Al4B9 (aluminum boride) (No. 166); r²SCAN, with independent particles; film's extinction coefficient k at 193 nm: 2.44; film's refractive index n at 193 nm: 2.62; thickness for an optical density of 3 at 193 nm: 42 nm
beryllium chloride (No. 64); HSE06+D3 (remark: with a line 99% as strong at 137 cm⁻¹); frequency of the strongest infrared line in HSE06: 107 cm⁻¹
Zn2AsP (Pca21), temperature: 600, bands: hse06, carriers: electrons, doping: 19; perturbation theory (r²SCAN); electronic permittivity, as AMSET was given it: 14.8
MgCdZn2Si3As6S (No. 1); r²SCANh; volume: 22.4 Å³ per atom
CaTe2 (Pa-3), (201) surface; r2SCAN; surface energy: 0.43 J/m²
cobalt(II) sulfide (No. 216); HSE06; calculated least direct gap: 2.84 eV
ErMg2SeS2 (P-3m1); r2SCAN; volume: 19.4 Å³ per atom
Li4Ba3As4 (lithium barium arsenide) (No. 71); r2SCAN; lattice thermal conductivity in its best direction at 300 K by the Boltzmann equation in r2SCAN: 1.91 W/(m K)